Simulation summary

[HSE06] TaRhSi (Pnma) (remark: doubtful: the average over energy may be far from the value at the Fermi level itself, and can even change the other way): density of states within about 0.4 eV of the Fermi level = 0.192 states/eV per atom
[PBEsol] Ge3Si10Sn (No. 8), neutral Ge vacancy defect (site 1 of 3), vs. pure elements, 28 atoms/cell (remark: doubtful): defect formation energy = 3.03 eV
[r2SCAN+D3(BJ)] wurtzite-stannite Cu2Se4SiZn, Sb dopant on a Si site, site fraction 1/4: net spin moment of the cell = 0.974 μB, largest spin moment on one atom = 0.130 μB
[r2SCAN] Ca2Ga2O5 (No. 46), Cu dopant on a Ga site (6-fold site), site fraction 1/8: substitution energy = 3.87 eV
[PET-OMAD-S (machine-learned potential)] Ga2IrLaPd (No. 129) (remark: doubtful: it relaxed to a cell whose proportions differ from the given one's by over 8%): lowest optical phonon at the zone centre (negative if imaginary) = 43.14 cm⁻¹
[SevenNet-l3i5 (machine-learned potential)] AgCu3O4 (No. 47): volume = 12.0 Å³ per atom
[SOGGA] In6Al3GaP10 (Pm): energy of mixing from In3Al2P5 and In3Ga2P5 in the R3m structure = 0.339 meV/atom
[MS2] Bi2Pd (No. 205): density of states within about 0.4 eV of the Fermi level = 0.458 states/eV per atom
[r2SCAN+SOC] PtV11(001) surface (No. 71), d_slab = 18.7 Å: work function = 4.79 eV
[GW (G0W0@r2SCAN)] CdHg3Te4 (No. 115), neutral Te vacancy defect (next to 2 Cd and 2 Hg), calculated in a cell of 32 atoms: calculated widest gap near the Fermi level = 0.734 eV, calculated gap between filled and empty levels = 0.734 eV
[PET-OMAD-S (machine-learned potential)] TaRuGe (P-6m2), (11-20) surface, 6.4 Å film: surface energy = 2.33 J/m²
[PET-OMat-S (machine-learned potential)] Ge3SiSn2 (No. 119): volume = 27.1 Å³ per atom